First-principles data

bare ruthenium(0001), reaction Ru(tmm)(CO)3 → C7H5O3Ru* + H* (by C-H scission; Ru(tmm)(CO)3 = tricarbonyl(trimethylenemethane)ruthenium) at a full inhibitor layer of ethanol (bound by EtOH → C2H5O* + ½ H2; 5.7 per nm²), supercell area of 1.57 nm²
functional: r²SCAN+rVV10
remark: an unconfirmed saddle; the inhibitors move aside, over an unknown barrier
Bader charge of the reacting Ru atom at the transition state: 0.12 e
Bader charge of the reacting C atom at the transition state: -0.29 e
Bader charge of the reacting H atom at the transition state: -0.08 e